{"compound": "Al2ZrSrGe2", "space_group": "Imm2, #44", "method": "PET-OMAD-S (machine-learned potential)", "average volume per atom [Å³/atom]": 21}
{"compound": "ordered Al0.25Ga0.75Te0.25Se0.25S0.5", "space_group": "P1, #1", "method": "PBEsol", "remark": "doubtful", "average volume per atom [Å³/atom]": 26}